{"formula": "tetragonal Ga4Ca", "sg": "I4/mmm", "case": "(100) surface plane, 6.5 Å slab", "xc": "DFT-HSE06", "remark": "doubtful: it includes the strain energy of another functional's geometry", "surface energy [J/m²]": 0.73}
{"formula": "tetragonal barium copper sulfur fluoride (BaCuSF)", "sg": "P4/nmm", "case": "(100) surface plane, 16.1 Å slab", "xc": "MS0", "remark": "doubtful: it includes the strain energy of another functional's geometry", "surface energy [J/m²]": 0.40}
{"formula": "hexagonal AlAuTi", "sg": "P63/mmc", "case": "(11-20) surface plane, 8.8 Å slab", "xc": "PET-OMAD-S (machine-learned potential)", "surface energy [J/m²]": 1.66}
{"formula": "monoclinic Bi2Sb3GaTe9", "sg": "Cm", "case": "ultrathin sheet, layer count 1", "xc": "r²SCAN+D3(BJ)", "remark": "doubtful", "electron affinity [eV]": 4.67}
{"formula": "triclinic Sn2Ge5Si9", "sg": "P1", "case": "neutral Si vacancy (V_Si) (site 2 of 9), relative to the pure elements, supercell of 32 atoms", "xc": "DFT-HSE06", "remark": "doubtful: it includes the strain energy of another functional's geometry", "formation energy [eV]": 2.35}
{"formula": "triclinic In6CN2", "sg": "P-1", "xc": "DFT-r2SCAN", "density of states within about 0.4 eV of the Fermi level [states/eV per atom]": 0.216}
{"formula": "Fe2Ru2V3", "case": "(0001)-oriented slab, approximately 12 Å thick, indexed in the ordered unit cell, with Cu on the outermost Fe sites", "xc": "DFT-PBEsol", "density of states within about 0.2 eV of the Fermi level [states/eV per atom]": 1.058, "spin polarisation near the Fermi level [%]": -2.76, "largest spin moment on one atom [μB]": 1.823}
{"formula": "tetragonal Ga4Pt3Sr", "sg": "P4/mmm", "xc": "DFT-HSE06", "density of states within about 0.4 eV of the Fermi level [states/eV per atom]": 0.346, "shear modulus (Hill average) [GPa]": 23.61, "Young's modulus (Hill average) [GPa]": 65.82, "elastic constant C11 [GPa]": 146.0, "elastic constant C12 [GPa]": 68.93, "elastic constant C13 [GPa]": 91.59}
{"formula": "cubic CuNiCoSi", "sg": "F-43m", "case": "neutral Ni on the Cu site (Ni_Cu), relative to the pure elements, supercell of 32 atoms", "xc": "DFT-HSE06", "remark": "doubtful: it includes the strain energy of another functional's geometry", "formation energy [eV]": -0.41}
{"formula": "trigonal HgLiKF6", "sg": "P312", "xc": "vdW-DF-cx", "bulk modulus [GPa]": 24}
{"formula": "rhombohedral Ba4Si5Ge3", "sg": "R3", "xc": "MS0", "remark": "doubtful: it includes the strain energy of another functional's geometry", "formation energy [eV per atom]": -0.36}
{"formula": "orthorhombic Mo3Nb2Ta", "sg": "Amm2", "case": "(010) surface plane, 9.6 Å slab", "xc": "DFT-PBEsol", "surface energy [J/m²]": 3.40}